First-principles data

1. MoI$_{3}$ + HI abstraction channel of the gas-phase H + MoI$_{4}$ reaction: ωB97X-D3(BJ) bond length r(Mo–I) (reactant 1, reacting bond) 2.53 Å, Mayer's bond order for the reacting molybdenum-iodine bond in the first-listed reactant 1.28, Mo partial charge in the first reactant (Hirshfeld scheme) 0.34 e
2. exit-channel complex of the gas-phase MoO$_{2}$I$_{2}$ + SiH(CH$_{3}$)$_{3}$ → MoH(O)$_{2}$I + SiI(CH$_{3}$)$_{3}$ ligand exchange, singlet: ωB97X-D3(BJ) Mo-I bond length (bond that breaks during the reaction) 2.96 Å, Mayer bond order of the Mo–I bond broken in the reaction 0.48, Si-H bond length (bond that breaks during the reaction) 3.51 Å, Mayer bond order of the Si–H bond broken in the reaction 0.00, d(Mo–H) for the bond formed by the reaction 1.69 Å, Mo-H Mayer bond order (bond formed by the reaction) 0.91
3. an intermediate of the gas-phase insertion MoO2I2 + SiCl2 → MoO2(SiCl2I)I, singlet, with both the old and the new bonds: ωB97X-D3(BJ) Mo-I bond length (bond that breaks during the reaction) 2.88 Å, Mayer bond order of the Mo–I bond broken in the reaction 0.58, d(Mo–Si) for the bond formed by the reaction 2.49 Å, Mo-Si Mayer bond order (bond formed by the reaction) 0.84, d(Si–I) for the bond formed by the reaction 2.48 Å, Si-I Mayer bond order (bond formed by the reaction) 0.92
4. gas-phase ligand-exchange reaction MoO$_{2}$Br$_{2}$ + SiH$_{2}$I$_{2}$ → MoO$_{2}$BrI + SiH$_{2}$BrI: ωB97X-D3(BJ) d(Mo–I) of the new bond in the first product 2.57 Å, Mayer bond index for the Mo-I bond formed in the first product 1.13, partial atomic charge (Hirshfeld) on Mo in product 1 0.79 e, Si-Br distance (new bond, second product) 2.20 Å, Si–Br Mayer bond order in the second product (new bond) 1.17, Hirshfeld charge on Si in the second product 0.27 e
5. the product complex of the gas-phase ligand exchange MoI4 + AlH(CH3)2 → MoHI3 + Al(CH3)2I, triplet: ωB97X-D3(BJ) Mo-I bond length (bond that breaks during the reaction) 2.76 Å, Mayer bond order of the Mo–I bond broken in the reaction 0.73, Al-H bond length (bond that breaks during the reaction) 4.60 Å, Mayer bond order of the Al–H bond broken in the reaction 0.00, d(Mo–H) for the bond formed by the reaction 1.66 Å, Mo-H Mayer bond order (bond formed by the reaction) 0.95
6. gas-phase ligand-exchange reaction MoO$_{2}$I$_{2}$ + AlH(CH$_{3}$)$_{2}$ → MoH(O)$_{2}$I + Al(CH$_{3}$)$_{2}$I: ωB97X-D3(BJ) bond length r(Mo–I) (reactant 1, reacting bond) 2.57 Å, Mayer's bond order for the reacting molybdenum-iodine bond in the first-listed reactant 1.12, Mo partial charge in the first reactant (Hirshfeld scheme) 0.75 e, reacting Al-H bond distance in reactant 2 1.59 Å, Al–H Mayer bond order in the second reactant (reacting bond) 0.94, charge on the aluminum centre in the second reactant by Hirshfeld partitioning 0.55 e
7. gas-phase ligand-exchange reaction MoO$_{2}$I$_{2}$ + Al(CH$_{3}$)$_{3}$ → MoO$_{2}$(CH$_{3}$)I + Al(CH$_{3}$)$_{2}$I: ωB97X-D3(BJ) bond length r(Mo–I) (reactant 1, reacting bond) 2.57 Å, Mayer's bond order for the reacting molybdenum-iodine bond in the first-listed reactant 1.12, Mo partial charge in the first reactant (Hirshfeld scheme) 0.75 e, reacting Al-C bond distance in reactant 2 1.96 Å, Al–C Mayer bond order in the second reactant (reacting bond) 1.05, charge on the aluminum centre in the second reactant by Hirshfeld partitioning 0.59 e
8. exit-channel complex of the gas-phase MoO$_{2}$I$_{2}$ + Si$_{2}$H$_{6}$ → MoH(O)$_{2}$I + SiH$_{3}$SiH$_{2}$I ligand exchange, singlet: ωB97X-D3(BJ) Mo-I bond length (bond that breaks during the reaction) 2.85 Å, Mayer bond order of the Mo–I bond broken in the reaction 0.60, Si-H bond length (bond that breaks during the reaction) 2.67 Å, Mayer bond order of the Si–H bond broken in the reaction 0.00, d(Mo–H) for the bond formed by the reaction 1.71 Å, Mo-H Mayer bond order (bond formed by the reaction) 0.84
9. transition state for the gas-phase protolysis reaction MoO$_{2}$I$_{2}$ + N$_{2}$H$_{4}$ → MoO$_{2}$(NH$_{2}$NH)I + HI, singlet path, step 2 of 2: ωB97X-D3(BJ) Mo-I bond length (bond that breaks during the reaction) 4.44 Å, Mayer bond order of the Mo–I bond broken in the reaction 0.00, H-N bond length (bond that breaks during the reaction) 1.44 Å, Mayer bond order of the H–N bond broken in the reaction 0.23, d(Mo–N) for the bond formed by the reaction 2.05 Å, Mo-N Mayer bond order (bond formed by the reaction) 1.21
10. an intermediate of the gas-phase ligand exchange MoI4 + Al(CH3)2Cl → MoClI3 + Al(CH3)2I, triplet, with both the old and the new bonds: ωB97X-D3(BJ) Mo-I bond length (bond that breaks during the reaction) 2.64 Å, Mayer bond order of the Mo–I bond broken in the reaction 0.93, Al-Cl bond length (bond that breaks during the reaction) 2.24 Å, Mayer bond order of the Al–Cl bond broken in the reaction 0.69, d(Mo–Cl) for the bond formed by the reaction 2.55 Å, Mo-Cl Mayer bond order (bond formed by the reaction) 0.55
11. gaseous MoI4: PBE0-D3(BJ) central-atom-to-ligand Mo-I distance 2.566 Å, q$_{IAO}$ of the central Mo 0.68 e, Bader charge of the central Mo atom 1.24 e
12. gas-phase reaction between MoO$_{2}$I$_{2}$ and SiCl$_{2}$ yielding the insertion product MoO$_{2}$(SiCl$_{2}$I)I: ωB97X-D3(BJ) bond length r(Mo–I) (reactant 1, reacting bond) 2.57 Å, Mayer's bond order for the reacting molybdenum-iodine bond in the first-listed reactant 1.12, Mo partial charge in the first reactant (Hirshfeld scheme) 0.75 e